Simulation summary

Compound	Space group	System	Theory	Remark	Result
Sr2Ca2SiGe(100) surface	Pmn2_1	7.4 Å thick	PBEsol	-	⟨dNN⟩ 2.953 Å; vertical distance between the film's topmost and bottommost nuclei 5.922 Å; shortest interatomic distance 2.847 Å
rock-salt TiC	Fm-3m	(001) surface, 6.5 Å film	PBE	-	⟨dNN⟩ 2.128 Å; vertical distance between the film's topmost and bottommost nuclei 4.376 Å; shortest interatomic distance 2.088 Å
CaZnF4(010) surface	Cmmm	10.6 Å thick	PBEsol	-	⟨dNN⟩ 2.070 Å; vertical distance between the film's topmost and bottommost nuclei 9.566 Å; shortest interatomic distance 1.957 Å
Na3Ag2Cl5(100) surface	C2/m	17.2 Å thick	PBE	-	⟨dNN⟩ 2.691 Å; vertical distance between the film's topmost and bottommost nuclei 16.00 Å; shortest interatomic distance 2.499 Å
BaCuNiAs2(100) surface	I-4m2	6.3 Å thick	PBE	-	⟨dNN⟩ 2.548 Å; vertical distance between the film's topmost and bottommost nuclei 4.695 Å; shortest interatomic distance 2.292 Å
ScVSn2	Pmn21	(100) surface, 6.4 Å film	PBEsol	-	⟨dNN⟩ 2.657 Å; vertical distance between the film's topmost and bottommost nuclei 4.798 Å; shortest interatomic distance 2.320 Å
PtFe	-	(110)-oriented film, around 8 angstroms thick, outermost iron swapped out for ruthenium	PBEsol	-	⟨dNN⟩ 2.588 Å; separation of the outermost nuclei along the surface normal 5.629 Å; shortest interatomic distance between a substituted site and the remainder of the film 2.579 Å
ZrO2	-	(100)-oriented film, around 9 angstroms thick, outermost zirconium swapped out for titanium	PBE	-	⟨dNN⟩ 1.973 Å; separation of the outermost nuclei along the surface normal 7.178 Å; shortest interatomic distance between a substituted site and the remainder of the film 1.866 Å
RhCu2	I4/mmm	(001) surface, 16.4 Å film	PBE	-	⟨dNN⟩ 2.583 Å; vertical distance between the film's topmost and bottommost nuclei 14.46 Å; shortest interatomic distance 2.549 Å
Sr2TiSnO6(100) surface	I4/m	8.3 Å thick	LDA	-	⟨dNN⟩ 2.024 Å; vertical distance between the film's topmost and bottommost nuclei 7.705 Å; shortest interatomic distance 1.751 Å
ReFe3	-	(0001)-oriented film, ~10 Å slab cut parallel to {0001} of the hexagonal parent structure, with Ir occupying the outermost Fe sites	PBEsol	doubtful	⟨dNN⟩ 2.463 Å; separation of the outermost nuclei along the surface normal 8.319 Å; shortest interatomic distance between a substituted site and the remainder of the film 2.525 Å
In5GaSe6	Cm	two-dimensional (2D) nanosheet, 1-layer	PBE+D3(BJ)	-	⟨dNN⟩ 2.599 Å; separation of the outermost nuclei along the surface normal 5.294 Å; lattice parameter along the a axis 6.900 Å
wurtzite CdSe	P63mc	(11-20) surface, 4.3 Å film	r²SCAN	-	⟨dNN⟩ 2.582 Å; vertical distance between the film's topmost and bottommost nuclei 2.581 Å; shortest interatomic distance 2.582 Å
Ta2O5	Cmmm	(010) surface, 6.5 Å film	PBEsol	-	⟨dNN⟩ 1.923 Å; vertical distance between the film's topmost and bottommost nuclei 4.517 Å; shortest interatomic distance 1.875 Å
ZrS2	P21/c	(001) surface, 12.4 Å film	PBEsol	-	⟨dNN⟩ 2.475 Å; vertical distance between the film's topmost and bottommost nuclei 11.73 Å; shortest interatomic distance 2.352 Å
Ag(001) surface	Fm-3m	16.0 Å thick	LDA	-	⟨dNN⟩ 2.813 Å; vertical distance between the film's topmost and bottommost nuclei 13.92 Å; shortest interatomic distance 2.798 Å